{"compound": "Ba2PtPd3Ga4", "space_group": "C222", "system": "Li substituting for Ga (site 2 of 3), 1 in 12", "method": "hybrid DFT (HSE06)", "average DOS within approximately ±0.4 eV of the Fermi level [states/eV per atom]": 0.420}
{"compound": "NbW2S3Te3", "space_group": "Cm", "system": "As(S) defect (site 2 of 3), 1 in 9", "method": "r2SCAN+rVV10", "average DOS within approximately ±0.4 eV of the Fermi level [states/eV per atom]": 0.320}